| crystal | symmetry | theory | In–neighbour distance averaged over the 15 closest atoms [angstrom] |
|---|---|---|---|
| Rh2InSn3 | Fmm2 | GGA-PBEsol | 3.211 |